* MnFePdPt<sub>5</sub> (Amm2, No. 38): PBE magnetic moment 1.09 μB per atom
* 211 MAX phase Nb<sub>2</sub>AlC, gallium substituting for aluminum, x_Ga = 12.5%: PBE a-axis length 3.116 Å, lattice parameter c 13.89 Å, ⟨d<sub>NN</sub>⟩ (dopant site, 12-fold coordination) 2.990 Å, ΔV/V (per-atom volumes) -0.019 %
* HfZrS<sub>4</sub> (C2/m, No. 12), two-dimensional crystal, 1-layer-thick film: PBE0@PBE valence band maximum below the vacuum level 7.25 eV
* alpha-WC(11-20) slab, 8.8 Å thick: PBE electronic density of states near the Fermi level (within about 0.2 eV) 0.397 states/eV per atom
* rutile VO2 (P42/mnm), (001) surface, 7.0 Å film: AM05 (remark: doubtful: it includes the strain energy of another functional's geometry) surface energy 1.28 J/m^2
* rock-salt LuBi (Fm-3m): PBE electronic density of states near the Fermi level (within about 0.2 eV) 0.145 states/eV per atom
* PtSeTe(10-10) slab (P-3m1, No. 164), 13.6 Å thick: PBEsol electronic density of states near the Fermi level (within about 0.2 eV) 0.353 states/eV per atom
* Ba<sub>2</sub>Pd<sub>7</sub>Hg<sub>3</sub>O<sub>14</sub> (C2/m, No. 12): WC (remark: doubtful: it includes the strain energy of another functional's geometry) heat of formation -0.97 eV per atom